Computed values

We ran r2SCAN+U on NaLi2VF6 [R3] and found that its distance to the next valence band of its spin is 0.00 eV.

When V4O7F5 [P1] is calculated with r2SCAN+U, the distance to the next valence band of its spin is 1.02 eV.

When Tc2Y2O7 [Fd-3m] is calculated with DFT (r2SCAN), the distance to the next valence band of its spin is 0.00 eV.

We ran DFT (r2SCAN) on potassium hexafluororhenate(IV) (K2ReF6) [P-3m1] and found that its distance to the next valence band of its spin is 0.00 eV.